Simulation summary

Crystal	Space group	System	Theory	Remark	Result
Zn₃CdTe₄	P4̄m2, no. 115	(001) plane strained biaxially by +1.6%, remaining dimensions unchanged	PBEsol+U	-	total energy per atom referenced to zero strain 4.185 meV atom⁻¹; average in-plane stress (tensile positive) 1.541 GPa
Pt₃Ni₄Co₂	C2/m, no. 12	-	PET-OMat-S (machine-learned potential)	-	GH 98.53 GPa; polycrystalline Young's modulus (Hill) 256.0 GPa; Γ-point frequency of the computational cell's topmost phonon branch 277.0 cm-1; Ni₂Pt–Co₂Pt mixing energy (P3̄m1 endmembers as reference) -6.244 meV atom⁻¹; Poisson's ratio (Hill) 0.299; polycrystalline longitudinal elastic wave velocity vl 5.031 km/s
MgInAlO4	Imma	-	DD-r2SCANH	-	calculated band-gap energy 6.0 eV
TaGaSeCl4	C2	-	DFT (PBEsol)	-	volume per atom 26 Å³/atom
Be₅STe₄	R3m, no. 160	+2% (101̄0) biaxial strain	hybrid DFT (HSE06)	-	volume per atom 21 Å³/atom
Cu₆AuGe	P6̄m2, no. 187	-	DFT (r2SCAN)	-	basal-plane resistivity due to electron-phonon scattering at room temperature 11.54 micro-ohm cm; ρph(300 K) along c 7.140 micro-ohm cm; electron-phonon coupling constant λ 0.294; electronic mean free path at room temperature 13.16 nm
Ti₃GeO₈	P4̄m2, no. 115	-	DFT (r2SCAN)	-	Γ-point frequency of the computational cell's topmost phonon branch 1038 cm-1
In₃TiN₄	Pm, no. 6	-	DFT (PBEsol)	-	volume per atom 15 Å³/atom
GaAl₂MoSc₂	C2/m, no. 12	-	PET-OMAD-S (machine-learned potential)	without LO-TO splitting	ω_max(Γ) 420 cm-1
FeMn₃	Pm3̄m, no. 221	-	PET-OMAD-S (machine-learned potential)	-	polycrystalline longitudinal elastic wave velocity vl 7.049 km/s; transverse sound velocity vt of the polycrystalline aggregate 3.723 km/s; Debye temperature ΘD from the average sound velocity 571.0 K
Ni₂Ti₂GeSi	R3m, no. 160	-	HSE12s	-	calculated band-gap energy 0.6 eV
AlMn₃Cr₂	P4/mmm, no. 123	under 10 GPa	DFT (PBEsol)	-	density of states N(E) averaged over approximately EF ± 0.2 eV 0.674 states/eV per atom
Zn₃PBrI₂	Pm, no. 6	-	MACE-MPA-0+D3(BJ) (machine-learned potential)	-	GH 16.55 GPa; polycrystalline Young's modulus (Hill) 42.37 GPa; Poisson's ratio (Hill) 0.280; polycrystalline longitudinal elastic wave velocity vl 3.384 km/s; transverse sound velocity vt of the polycrystalline aggregate 1.870 km/s; Debye temperature ΘD from the average sound velocity 204.0 K
Ta3WNi2	Fmm2	-	MACE-MPA-0 (machine-learned potential)	-	transverse sound velocity vt of the polycrystalline aggregate 2.141 km/s; Debye temperature ΘD from the average sound velocity 289.9 K
V₃HfP₂	I4mm, no. 107	+1.5% (110) biaxial strain	MS-B86bl	-	density of states N(E) averaged over approximately EF ± 0.2 eV 0.736 states/eV per atom; total energy per atom referenced to zero strain 8.216 meV atom⁻¹; average in-plane stress (tensile positive) 6.303 GPa
SnIn₂GeSe₄	P2/m, no. 10	-	hybrid DFT (HSE06)	-	frequency of the lowest Γ-point optical mode (negative values denote imaginary frequencies) 16.18 cm-1